DFT results

RbBC8 (space group Pm) / r2SCAN+rVV10 / E_form -0.10 eV per atom
Rb3Ba7Ni5Ir5O30 (space group P3m1) / DFT-r2SCAN / E_form -1.69 eV per atom
Sr2Gd2O5 (space group Pbam) / DFT-r2SCAN / E_form -3.35 eV per atom
InTe (space group P63/mmc) / r2SCAN+rVV10 / E_form -0.44 eV per atom [measured: InTe (I4/mcm): formation enthalpy -17.2 kcal/mol (298 K)]
MnSc2AlO6 (space group P-6m2) / DFT-r2SCAN / E_form -3.25 eV per atom
BaCo2NbN3 (space group P21/c) / DFT-r2SCAN / E_form -0.70 eV per atom
Ca2La3Ge5 (space group Cmcm) / DFT-r2SCAN / E_form -0.85 eV per atom
BaSn2AsN (space group C2/c) / DFT-r2SCAN / E_form -0.38 eV per atom
Li9Ca2AlNF13 (space group I4mm) / DFT-r2SCAN / E_form -3.26 eV per atom
Cs2Ag3HfF12 (space group C2) / DFT-r2SCAN / E_form -2.49 eV per atom
Bi2CoO5 (space group C2/m) / r2SCAN+U+rVV10 / E_form -1.14 eV per atom
Ga2ReN3 (space group Cm) / DFT-r2SCAN / E_form -0.33 eV per atom
CoNiCu3 (space group R-3m) / DFT-r2SCAN / E_form 0.02 eV per atom
FeNbO2F4 (space group C2) / r2SCAN+U+rVV10 / E_form -2.88 eV per atom
HfTiSe3 (space group P21/m) / r2SCAN+rVV10 / E_form -1.43 eV per atom
BiRh3S6 (space group C2/m) / r2SCAN+rVV10 / E_form -0.48 eV per atom